Simulation summary

Crystal, Symmetry, System, Method, Remark, Result
alpha-Al2O3, -, "Sc substitutional on Al, charge -1, spin 1/2, about C1 symmetry, nucleus: O with 4 Al at 1.85 to 1.98 Å, 3.31 Å from the atom with the most spin", PBEsol on HSE06 geometries, -, isotropic ¹⁷O hyperfine coupling a -36.7 MHz; axial ¹⁷O hyperfine coupling b (A∥ = a + 2b) -0.71 MHz; quadrupole coupling eQVzz/h of ¹⁷O 2.07 MHz; net spin on the atom (in its Voronoi cell) 0.021 electrons
ordered Hf0.5Zr0.5O2, Pc, "defect pair of an Y substitutional on Zr and a Ta substitutional on Hf, polar orthorhombic phase, Hf and Zr in alternate (001) planes, charge -1, spin 1/2, about C1 symmetry, nucleus: O with 1 Ta at 2.09 Å, 2 Zr at 2.13 to 2.25 Å and 1 Hf at 2.28 Å, 2.09 Å from the atom with the most spin", HSE06, -, isotropic ¹⁷O hyperfine coupling a 2.22 MHz; axial ¹⁷O hyperfine coupling b (A∥ = a + 2b) -2.69 MHz; quadrupole coupling eQVzz/h of ¹⁷O -1.57 MHz; field-gradient asymmetry η 0.62; net spin on the atom (in its Voronoi cell) 0.025 electrons; net p spin on the atom (in its PAW sphere) 0.001 electrons
monoclinic HfO2, P21/c, "defect pair of a Ta substitutional on Hf and a Lu substitutional on Hf, charge +1, spin 1/2, about C1 symmetry, nucleus: O with 2 Hf at 2.14 to 2.16 Å and 1 Lu at 2.33 Å, with the most spin", PBEsol on HSE06 geometries, -, isotropic ¹⁷O hyperfine coupling a -17.5 MHz; axial ¹⁷O hyperfine coupling b (A∥ = a + 2b) -67.7 MHz; quadrupole coupling eQVzz/h of ¹⁷O -7.53 MHz; net spin on the atom (in its Voronoi cell) 0.463 electrons
monoclinic ZrO2, P21/c, "defect pair of a Ga substitutional on Zr and a F substitutional on O, charge +1, spin 1/2, on the O site with 3 Zr at a mean 2.09 Å, about C1 symmetry, nucleus: O with 3 Zr at 2.03 to 2.18 Å, 2.91 Å from the atom with the most spin", DD-PBE0 on HSE06 geometries, "a lower, rearranged state exists", isotropic ¹⁷O hyperfine coupling a -4.17 MHz; axial ¹⁷O hyperfine coupling b (A∥ = a + 2b) -4.93 MHz; quadrupole coupling eQVzz/h of ¹⁷O -1.00 MHz; net spin on the atom (in its Voronoi cell) 0.027 electrons
alpha-quartz SiO2, P3221, "defect pair of a Zr substitutional on Si and a Ge substitutional on Si, charge -1, spin 1/2, about C1 symmetry, nucleus: O with 1 Si at 1.59 Å and 1 Ge at 1.81 Å, 1.81 Å from the atom with the most spin", r²SCAN on HSE06 geometries, "a lower, rearranged state exists; in a test radical the isotropic part was over 25% off the all-electron value", isotropic ¹⁷O hyperfine coupling a -52.2 MHz; axial ¹⁷O hyperfine coupling b (A∥ = a + 2b) -7.19 MHz